First-principles data

At the DFT-r2SCAN level, Li3BaP2 in #12 shows an electron m* (∥ c) of 0.33 m_0, an electron effective mass me* along the b direction of 0.79 m_0 and an electron effective mass m* parallel to the reciprocal axis a* of 12 m_0.
At the DFT-r2SCAN level, Zn3V2TeO10 in P21/c shows an electron m* at 3° relative to [101] of 3.1 m_0 and a me* along [10−1] of 5.2 m_0.